Calculated properties

According to r2SCAN, tetragonal CaAg₄In₈ (#139) has a resistivity times mean free path along worst axis of 17.3 ×10⁻¹⁶ Ω m².
According to r2SCAN, rhombohedral SrZn(CO₃)₂ (#148) has an electron effective mass of 0.95 electron masses.
According to r2SCAN, orthorhombic Ca₃Ga₄Al₄ (#71) has a permittivity at 633 nm (ε1) of -4.1 and a permittivity at 633 nm (ε2) of 36.
At the r2SCAN level, monoclinic Li₂BeSiO₄ (#7) shows an elastic constant (C11) of 231 GPa, an elastic constant (C12) of 45.0 GPa, an elastic constant (C13) of 60.6 GPa, an elastic constant (C22) of 228 GPa, an elastic constant (C23) of 86.7 GPa and an elastic constant (C33) of 198 GPa.
At the r²SCAN+rVV10 level, orthorhombic C₅H₈FNO₂ (#19) shows an elastic constant (C11) of 25.5 GPa, an elastic constant (C12) of 15.9 GPa, an elastic constant (C13) of 25.0 GPa, an elastic constant (C22) of 38.3 GPa, an elastic constant (C23) of 16.9 GPa and an elastic constant (C33) of 46.7 GPa.
According to r²SCAN+rVV10, the 237Np Mössbauer spectrum of monoclinic Cs₂NpO₂S₂ (#12) has an isomer shift against NpAl2 (Np) of -45 mm/s.
At the r2SCAN level, monoclinic AgGaSn (#8) shows a bulk modulus of 68 GPa.
At the r²SCAN+U level, Ca2ZrMoO6 (P-1) shows an elastic constant (C45) of 3.3 GPa, an elastic constant (C46) of -4.9 GPa and an elastic constant (C56) of 5.7 GPa.
According to r2SCAN, tetragonal VW₂Ru₉ (#123) has a colour CIELAB (L*) of 86, a colour CIELAB (a*) of -2, a colour CIELAB (b*) of 1 and a colour CIELAB (C*) of 2.
According to r²SCAN+rVV10, tetragonal Rb₂TcBr₅Cl (#107) has a mean Bader basin volume (Rb) of 27.9 Å³, a mean Bader basin volume (Tc) of 13.5 Å³, a mean Bader basin volume (Br) of 35.0 Å³ and a mean Bader basin volume (Cl) of 31.2 Å³.
According to r2SCAN, orthorhombic Zr₂Rh₅Ir (#55) has a reflectance (450 nm) of 55 %, a reflectance (550 nm) of 45 %, a reflectance (633 nm) of 64 % and a reflectance (650 nm) of 64 %.
At the r²SCAN+rVV10 level, orthorhombic BiAsS₃ (#62) shows a mean Bader basin volume (Bi) of 22.8 Å³, a mean Bader basin volume (As) of 16.7 Å³ and a mean Bader basin volume (S) of 26.0 Å³.
At the r²SCAN shifted to the HSE06 gap level, Sr2CuTaO6 (C2/m) shows a refractive index at 589 nm (nearly perpendicular to the bc plane) of 2.21, a refractive index at 589 nm (along b) of 3.60 and a refractive index at 589 nm (at 10° from c) of 3.73.
At the r²SCAN+rVV10 level, Y6Sb3PSe2 (C2/m) shows a plasma frequency of 3.72 eV, a rms Fermi velocity of 6.89 ×10⁵ m/s, a resistivity times mean free path of 25.2 ×10⁻¹⁶ Ω m², a lowest plasma frequency of 3.59 eV, a highest plasma frequency of 3.84 eV and a resistivity times mean free path along best axis of 23.6 ×10⁻¹⁶ Ω m².
According to r2SCAN, tetragonal TaPd₄Pt₄ (#139) has a wavelength (dip in reflectance) of 540 nm and a reflectance (dip in reflectance) of 59 %.
According to r²SCAN+rVV10, monoclinic KNaZnS₂ (#15) has a hole mass (along b) of 1.3 m_e, a hole mass (at 15° from a) of 1.7 m_e and a hole mass (at 15° from the normal to the ab plane) of 3.5 m_e.
At the r²SCAN+rVV10 level, rhombohedral Rb₂SrBe₂H₈ (#166) shows a mean Bader charge (Rb) of 0.79 e, a mean Bader charge (Sr) of 1.59 e, a mean Bader charge (Be) of 1.62 e and a mean Bader charge (H) of -0.80 e.
At the r2SCAN level, orthorhombic Y₆AgGa₅ (#65) shows a mean Bader charge (Y) of 1.49 e, a mean Bader charge (Ag) of -1.28 e and a mean Bader charge (Ga) of -1.53 e.
At the r2SCAN level, orthorhombic Sc₅Sn (#65) shows a calculated band gap of 0.00 eV.
At the r2SCAN level, monoclinic Cu₈Ga₂Si (#12) shows a nearest neighbours (Cu–Ga) of 2.49 Å, a nearest neighbours (Cu–Si) of 2.49 Å and a nearest neighbours (Cu–Cu) of 2.52 Å.
According to r2SCAN, YAuIn2 (I4/mmm) has a colour CIELAB (L*) of 87, a colour CIELAB (a*) of 1, a colour CIELAB (b*) of 5 and a colour CIELAB (C*) of 5.
At the r2SCAN level, orthorhombic CuAu₃Ga₂ (#59) shows a reflectance (450 nm) of 60 %, a reflectance (550 nm) of 70 %, a reflectance (633 nm) of 74 % and a reflectance (650 nm) of 74 %.
According to r²SCAN+rVV10 shifted to the HSE06 gap, Ga2UBr8 (C2/m) has a refractive index at long wavelengths of 1.92, an electronic permittivity of 3.70, a refractive index at 589 nm of 1.99, a birefringence at long wavelengths of 0.137, a birefringence at 589 nm of 0.166 and an onset of direct absorption at 1 per μm of 3.16 eV.
According to r2SCAN, Nb10Ge7 (P-31m) has an electrons per atom (filled shells, Nb 4d) of 4.3, a band centre from the Fermi level (filled shells, Nb 4d) of -2.66 eV, an electrons per atom (filled shells, Ge 4s) of 1.2, a band centre from the Fermi level (filled shells, Ge 4s) of -9.71 eV, an electrons per atom (filled shells, Ge 4p) of 2.8 and a band centre from the Fermi level (filled shells, Ge 4p) of -3.76 eV.
At the r2SCAN level, rhombohedral Ba₆RhPdAu₂ (#146) shows a mean Bader basin volume (Ba) of 37.5 Å³, a mean Bader basin volume (Rh) of 44.5 Å³, a mean Bader basin volume (Pd) of 45.8 Å³ and a mean Bader basin volume (Au) of 47.6 Å³.
According to r2SCAN, cubic Na₂Pd₆P (#225) has a nearest neighbours (Pd–P) of 2.23 Å and a nearest neighbours (Na–Pd) of 2.97 Å.
At the r²SCAN+rVV10 level, monoclinic C₁₈H₁₀N₂O₂S₂ (#9) shows a distance to the next valence band of 0.13 eV.
According to r2SCAN, tetragonal CaCu₂F₁₁ (#140) has a magnetic moment of 0.00 μB per atom.
According to r²SCAN+rVV10, MnScSn2Te5 (Cmc21) has a nearest neighbours (Mn–Te) of 2.64 Å, a nearest neighbours (Sc–Te) of 2.89 Å and a nearest neighbours (Sn–Te) of 2.89 Å.
At the r2SCAN level, Ba2Pt3AuIn4 (P-4m2) shows a volume of 25.0 Å³ per atom.
According to r²SCAN shifted to the HSE06 gap, monoclinic ordered Cs₀.₅K₀.₅SbO₂ (#5) has a refractive index at long wavelengths of 1.85, an electronic permittivity of 3.43, a refractive index at 589 nm of 1.91, a birefringence at long wavelengths of 0.145, a birefringence at 589 nm of 0.162 and a Abbe number of 20.
At the r2SCAN level, cubic Yb₂TcH₆ (#225) shows a sizes of spin moments (with spin-orbit coupling, Yb) of 0.37 μB.